| crystal | symmetry | case | functional | E$_{surf}$ [J m-2] |
|---|---|---|---|---|
| Ca2Ag17 | R-3m | (10-14) surface | r²SCAN | 0.93 |